With HSE06 ΔSCF on r²SCAN+rVV10 geometries, we obtain for a C atom (in C12H15HfS; bonded to H, 2 C and Hf; one of 8 alike) of the adsorbed product of the step O-Hf(MeCp)2(OMe)* + H2S → O-Hf(MeCp)2(SH)* + MeOH (earlier: Hf(MeCp)2Me(OMe) binds at O-H and loses Me as CH4) on α-cristobalite SiO2(101) with 4.9 single silanols per nm² (coverage 0.61 per nm²) (remark: not checked against measurements; the product may have lower forms) a core-level C 1s binding-energy shift (relative to C bonded to H, 2 C and Hf in gaseous Hf(MeCp)2Me(OMe), a mean over 4 such atoms) of 0.44 eV.